Calculated properties

Within HSE06, the point defect Ge_Te in zinc blende cadmium telluride [F-43m] (Δμ_i = 0 for all elements, relative to the elemental phases) (remark: not checked against measurements) is found to have a defect formation energy E^f for a mid-gap Fermi level of 3.35 eV, a ground-state defect charge for E_F − E_V = E_g/2 of -1 e, a formation energy (charge +4, Fermi level at VBM) of 2.37 eV, a formation energy (charge +2, Fermi level at VBM) of 2.51 eV, a formation energy (charge 0, Fermi level at VBM) of 3.40 eV and a formation energy (charge -1, Fermi level at VBM) of 4.14 eV.